DFT results

crystal	symmetry	system	method	remark	result
ZrHfO4	No. 4	lithium atom occupying a zirconium lattice site, alloy with an ordered atomic arrangement	r²SCAN with HSE06 band edges	the host's gap may be too narrow; the carriers probably lie mostly on the host's atoms	double donor level (+2/+1) above Ev 0.81 eV; double donor level (+2/+1) below Ec 4.89 eV; transition level (+1/-1) above Ev 1.19 eV; transition level (+1/-1) below Ec 4.51 eV; transition level (-1/-3) above Ev 1.57 eV; transition level (-1/-3) below Ec 4.14 eV
amorphous InGaO_x (In/Ga = 1/5)	-	O atom (bonded to 1 In and 2 Ga; 3.27 Å from the defect) at an O vacancy with one H 3.2 Å away (charge -1; as H on metal; the missing O was bonded to 3 Ga; the metals nearest to the vacant site are Ga at 1.6 Å, In at 1.8 Å, Ga at 2.1 Å, Ga at 3.1 Å and Ga at 3.4 Å)	LAK on r²SCAN geometries	such values missed their lab check; a learned potential made the glass; metals trap two of the electrons, and in HSE06 such forms are almost never as stable as charge +1	¹⁷O quadrupolar coupling constant C_Q 4.49 MHz
Hf0.5Zr0.5O2/SiO2 on a (001)-oriented silicon substrate	-	O atom (bonded to 1 Zr at 2.07 Å and 2 Hf at 2.17 to 2.19 Å; 4.1 Å from the defect's centre; 4.3 Å into the amorphous Hf0.5Zr0.5O2 from the SiO2/Hf0.5Zr0.5O2 interface nearest the channel's upper face) at interstitial H (charge -1; 4.7 Å into the amorphous Hf0.5Zr0.5O2 from the SiO2/Hf0.5Zr0.5O2 interface nearest the channel's lower face) in a stack	HSE	one small model of the interface	ground-state IAO charge of O -0.80 e
Si2N2O	Cmc21	C on N's site next to O on N's site, charge +1, spin 1/2, about C1 symmetry, nucleus: O with 2 Si at 1.62 Å, 2.82 Å from the atom with the most spin	r²SCAN on HSE06 geometries	-	¹⁷O quadrupolar coupling constant CQ -4.91 MHz; Voronoi spin population of the atom 0.023 electrons
B-Nb2O5	No. 15	fluorine in an interstitial position	DD-RSH-CAM	the guest may have taken a host atom's site	shortest F–Nb bond length, q = +4 2.02 angstrom; shortest F–Nb bond length, q = +3 2.01 angstrom; shortest F–Nb bond length, q = +2 2.02 angstrom; shortest F–Nb bond length, q = +1 2.00 angstrom
HBr/Ni(100), clean surface	-	adsorbed as the whole molecule, 1.04 per square nanometre	r²SCAN+rVV10	at best metastable, as a reacted form is lower in r2SCAN+rVV10	shortest interfacial Br-Ni bond, adsorbate Br to substrate Ni 2.43 angstrom; largest Δd(Br-H) on adsorption 0.025 angstrom
amorphous InZnO_x (In/Zn = 1/1)	-	In atom (bonded to 6 O; 3.56 Å from the defect) at interstitial H (charge -1; as a hydroxyl; nearest metals Zn at 2.4 Å, Zn at 2.5 Å, Zn at 2.6 Å, Zn at 2.8 Å and In at 3.3 Å)	r²SCAN	not checked against measurements; a learned potential made the glass; it may ionize in a larger cell; metals trap two of the electrons, and in HSE06 such forms are almost never as stable as charge +1; without the cell's charged background, about 0.2 eV higher per unit of positive charge; with the core hole its sign may differ	In 1s XPS binding energy shift (initial-state approximation) referenced to the mean of all In sites in the defect-free film -0.03 eV; initial-state In 1s core-level binding energy shift relative to the same atom in the defect-free structure -0.01 eV
α-cristobalite SiO2(101) with 4.9 single silanols per nm²	-	band of the Si-O stretch of O bonded to Hf and Si (mixed with the Hf-O stretch of O bonded to Hf and Si; one mode per cell) at the reacting site before the step O-HfCl3* + MeOH → O-HfCl2(OMe)* + HCl (earlier: HfCl4 binds at O-H and loses Cl as HCl), 1.6 nm² cell	rev-vdW-DF2	-	average interatomic distance in the bonds that stretch 1.631 angstrom
conversion of Rh(PF3)* to PF3* and Rh* on the phosphorus-covered (6.0 atoms/nm²) (111) face of rhodium	-	slab cell with a surface area of 1.01 nm²	RPBE//rev-vdW-DF2	this method puts whole depositions too far uphill; the surface itself rearranges	ΔE_rxn (species adsorbed separately) 0.44 eV
2H-AlN	-	complex formed by a magnesium atom occupying an aluminum lattice site and a boron atom occupying an aluminum lattice site, charge +1, spin 1, about Cs symmetry, nucleus: Al with 4 N at 1.87 to 1.91 Å, 5.88 Å from the atom with the most spin, mean of 2 alike	HSE	the isotropic part lacks core polarization	smallest-magnitude principal component of A(²⁷Al) -11.7 MHz; intermediate-magnitude principal component of A(²⁷Al) -12.9 MHz; largest-magnitude principal component of A(²⁷Al) -13.3 MHz
Al3GaP4	No. 215	lithium in an interstitial position, ordered phase of the alloy, optimal growth conditions for incorporation, Li chemical potential -0.9 eV relative to its elemental reference	r²SCAN with HSE06 band edges + a hydrogenic model with r²SCAN's band mass	a lower state may be missing; not checked against measurements	formation energy at the VBM for charge state 0 1.37 eV
reaction Hf(N(CH3)2)3(NH2)(Cp)* → Hf(N(CH3)2)3Cp(NH)* + H* on Hf/N-terminated HfN(100)	-	-	harmonic transition-state theory on RPBE//rev-vdW-DF2	only an estimate, as no saddle converged	decadic logarithm of the forward rate coefficient in s⁻¹ at 200 °C 2.1; decadic logarithm of the forward rate coefficient in s⁻¹ at 300 °C 4.0; decadic logarithm of the forward rate coefficient in s⁻¹ at 400 °C 5.3; log10 of the reverse rate constant in s⁻¹ at 300 °C, per site at unit coverages -6.2
the reaction IrCp(CO)2* → Ir(CO)2* + (Cp)* on Ir(211) precovered with 7.7 NH per nm²	-	1.82 nm² cell	r²SCAN+rVV10//rev-vdW-DF2	the same calculation in rev-vdW-DF2 missed its lab check on clean surfaces' barriers; the barrier may be too high, as the path starts above the reactants' lowest state	forward activation barrier from the adsorbed reactant 0.48 eV; transition-state energy relative to the gas-phase reactant -2.93 eV
α-Al2O3	-	technetium atom occupying an aluminum lattice site, charge +3, spin 1/2, about C1 symmetry, nucleus: O with 1 Tc at 1.85 Å and 3 Al at 1.93 to 2.13 Å, 1.85 Å from the atom with the most spin	r²SCAN on HSE06 geometries	-	Voronoi spin population of the atom 0.101 electrons
the reactant complex of the gas-phase insertion WCl5 + SiHCl → W(SiHCl2)Cl4	-	doublet	PW6B95-D3(BJ)//ωB97X-D3(BJ)	not checked against measurements; strong spin-orbit coupling is left out	enthalpy minus the summed enthalpies of the isolated reactants, all at 298 K -120.4 kJ/mol
RuAl	Pm-3m	Nb migration by the vacancy mechanism, starting from Nb on Ru's site and a vacancy of Ru, whose lowest pair has Nb moved to Al's site	PBEsol on r²SCAN geometries	not checked against measurements; an upper bound; activation energies built on it missed their lab check	Em (3D) 2.84 eV; maximum saddle-point energy of the dopant-moving jumps, with the lowest dopant–vacancy pair as zero 1.89 eV
7-cation-layer free-standing (0001) slab of hexagonal wurtzite GaN (P63mc)	-	2×2 supercell, 3 × (OH⁻ on the +P face, H⁺ on the −P face), 1 In_Ga per 35 Å² cell in the outermost +P cation layer	r²SCAN+rVV10	not checked against measurements	⟨ECoN⟩ of In 5.4; mean distance from In to its bonded neighbours 2.218 angstrom; mean net atomic charge of In from Bader analysis 1.80 e; mean change of the bond vectors well away from the dopants 0.00 angstrom
ferroelectric Pca2_1 Hf0.5Zr0.5O2(001) film sandwiched between N-terminated HfN(111) electrodes under short-circuit conditions	-	8 cation planes thick, ordered alloy, rock-salt HfN strained to fit the film, abrupt single-domain model, polarization counted from cubic fluorite, at the interface that the polarization points toward	r²SCAN+rVV10	not checked against measurements; the electrode is strained by up to 5.3%; an electrode reconstructed; the film reconstructed here	out-of-plane separation Δz between the film's outermost cations and the electrode's terminating plane 3.32 angstrom; buckling of the first electrode layer 2.88 angstrom; total Bader charge in the interface-side half of the electrode slab -1.02 e/nm²; mean Bader charge on the outermost oxygen atoms of the film -1.30 e; maximum vertical offset Δz of the film's O from its outermost cations (positive toward the electrode) 1.43 angstrom
I41/amd TiO2 (anatase) as a freestanding (101) slab 6 cation layers thick	-	p(2×1), clean surfaces, 1 substitutional Be at Ti sites with 1 O vacancy per 39 Å² cell, dopants in the surface cation layer	r²SCAN+rVV10	not checked against measurements	⟨ECoN⟩ of Be 3.0; mean distance from Be to its bonded neighbours 1.572 angstrom; mean net atomic charge of Be from Bader analysis 1.74 e; minimum distance between Be and the oxygen vacancy 2.31 angstrom; mean change of the bond vectors well away from the dopants 0.01 angstrom
HfF4(-111)	-	ligand transfer F* + SiCl2(CH3)2 → Cl* + SiFCl(CH3)2, which hands Cl to a top Hf atom (originally bonded to 6 F), 1.78 nm² cell	RPBE//r²SCAN+rVV10	r2SCAN+rVV10 missed its lab check on barriers; a more strongly bound state lies off this path	effective activation energy Ea,eff (largest uphill climb from any state to a later one, desorption included) 1.41 eV
cleavage of the Si–O bond of Si(CH3)2(OH)–OSiH3, a molecular model of a low-κ organosilicate dielectric, by HF together with H3PO4 in water	-	extra explicit H2O: 3, etchant: 1 mol/L, preassociated, mechanism: associative	LC-ωPBE-D3(BJ)/SMD//B3LYP-D4	this method missed its lab check	ΔGRC relative to isolated reactants (T = 25 °C) 11.4 kJ/mol; free energy of TS1 with respect to the isolated reactants at 25 °C (Si–F formation with 2 H transfers) 74.8 kJ/mol; Gibbs free energy change for forming the intermediate adduct from the separated reactants at 25 °C 52.6 kJ/mol; free energy at 25 °C of the transition state TS2 for Si–O cleavage with 2-fold H transfer relative to the reactants at infinite separation 66.3 kJ/mol; product-complex free energy at 25 °C, referenced to the free reactants 8.4 kJ/mol
In adatom on freestanding monolayer 1T-ZrSe2	-	-	HSE	depends on the cell's size; not checked against measurements	formation energy for q = 0 with μ_In = E(bulk In) 0.21 eV
amorphous GaZnO_x (Ga/Zn = 1/1)	-	Ga atom (bonded to 4 O; 3.26 Å from the defect) at an O vacancy holding one H (charge -1; as H on metal; the missing O was bonded to 2 Ga and 1 Zn; nearest metals Zn at 1.7 Å, Ga at 1.7 Å, Ga at 2.1 Å, Zn at 3.4 Å and Ga at 3.5 Å)	r²SCAN	such values missed their lab check; a learned potential made the glass; metals trap two of the electrons	⁷¹Ga quadrupole coupling constant (C_Q) -17.5 MHz; quadrupolar asymmetry parameter ηQ 0.10
elementary step Co(PF3)* + * → Co* + PF3* on CoSi2(110) (Co/Si termination)	-	-	r²SCAN+rVV10//rev-vdW-DF2	this method puts whole depositions too far uphill	ΔE_rxn (species adsorbed separately) -0.12 eV
rearranged form of bare C54-TiSi2(001), after adsorbing 0.6 Br per nm²	-	removal of one surface atom as Ti(g), 1.57 nm² cell	r²SCAN+rVV10	not checked against measurements; a rebuilt layer, which a real surface needn't reach; an upper bound	energy cost of removal at the easiest site found, with any ligands abstracted from the surface 6.85 eV
InP (F-43m) with Y replacing 1.56% of the In atoms (3.1×10²⁰ cm⁻³)	-	ordered neutral dopants, r2SCAN+rVV10 lattice parameters of the pristine host, spin-orbit coupling neglected	LAK on r²SCAN geometries	not checked against measurements	number of free carriers per dopant atom in the host bands 0.00
gaseous Mo(CH3O)CpCl2	-	-	PBE0-D3(BJ)//ωB97X-D3(BJ)	-	ES − ET 20.6 kJ/mol
amorphous InGaZnO4 of low density (5.53 g/cm³)	-	O atom (of those within 4 Å) whose 1s level changes most at an O vacancy (charge +2)	r²SCAN with half a core hole	such values missed their lab check; a learned potential made the glass; some sites include a lasting rearrangement of the glass	mean O K-edge absorption onset over 33 sites (cross-section threshold 0.25 Mb, 1 eV broadening, calibrated to the measured ZnO peak) 531.74 eV; lowest O K-edge XAS onset energy among 33 sites (at a cross section of 0.25 Mb, broadened by 1 eV, aligned to the experimental ZnO peak) 530.47 eV; onset energy E_onset of the O K absorption edge at 0.25 Mb (largest of 33 site values, 1 eV broadening, calibrated against the measured ZnO peak) 533.23 eV; 1σ width of the distribution of O K-edge absorption onset energies over 33 sites 0.74 eV; O K-edge XANES onset at 0.25 Mb (mean of the 3 sites with 1 Ga and 3 Zn nearest neighbours, broadened by 1 eV, energy scale aligned to the measured ZnO peak) 532.40 eV; O K-edge XANES onset at 0.25 Mb (mean of the 5 sites with 2 In and 1 Ga nearest neighbours, broadened by 1 eV, energy scale aligned to the measured ZnO peak) 531.25 eV
zinc-blende ZnTe	-	hydrogen in an interstitial position, 1×10²⁰ cm⁻³ of defects in the -1 charge state, neglecting phonon-carrier scattering	r²SCAN + T-matrix and Boltzmann transport	this method missed its lab check on dopants that give free carriers; the defect's scattering is probably a little low; rough, as an atom is too loosely held to be harmonic	avg. phonon-defect relaxation rate 1/τ_def (f = 0.5 THz) 1.2 ns⁻¹; avg. phonon-defect relaxation rate 1/τ_def (f = 1 THz) 37 ns⁻¹; avg. phonon-defect relaxation rate 1/τ_def (f = 1.5 THz) 50 ns⁻¹; avg. phonon-defect relaxation rate 1/τ_def (f = 2 THz) 59 ns⁻¹
[La(C6H5O2)(H2O)8]²⁺ complex in water	-	tricapped trigonal prismatic, singlet, ligand bound by 1 phenolic O, protonated at phenolic O; ligand, in any protonation state: catecholate	ωB97M-V/SMD//B3LYP-D4 with no outer waters	-	highest occupied orbital eigenvalue εH -7.887 eV; orbital energy of the possibly diffuse LUMO 0.305 eV; implicit-solvent free energy of solvation -900.6 kJ/mol; dipole moment about the center of mass 14.83 D
hexagonal La2O3(0001) hydroxylated to 10.0 OH groups per nm²	-	band of the O-H stretch of weakly hydrogen-bonded OH bonded to three La (the lower in wavenumber of 2 such; one mode per cell) at the reacting site after the step O-HfCl3* + H2O → O-HfCl2(OH)* + HCl (earlier: HfCl4 binds at O-H and loses Cl as HCl), 1.2 nm² per periodic cell	rev-vdW-DF2	not checked against measurements; one of several forms of this termination; the product may have lower forms	per-cell infrared absorption intensity for light polarized normal to the surface 45 km/mol
alpha-quartz GeO2	No. 152	sulfur atom occupying an oxygen lattice site, net magnetization 0 μB (q = +2), 1 μB (q = +1), metastable geometry for q = +1	r²SCAN	it has rearranged away from the named sites; the same atoms are lower as another defect; the carrier changes its orbital on the way; such barriers missed their lab check, and real ones can be far lower	Marcus-theory energy barrier to electron capture, initial charge +2 0.07 eV; Eb,p (classical, CC diagram, q = +1 before capture) 0.10 eV; Eb (Marcus), hole capture, q = +1 0.06 eV